DFT results

According to r2SCAN+rVV10, an interstitial Ru atom in ordered Mg0.5Zn0.5Se (P-4m2) (ordered alloy) has a nearest-neighbor Ru-Se distance (charge state +2) of 2.70 Å, a nearest-neighbor Ru-Zn distance (charge state +1) of 2.61 Å, a nearest-neighbor Ru-Zn distance (charge state 0) of 2.54 Å and a nearest-neighbor Ru-Zn distance (charge state -1) of 2.41 Å.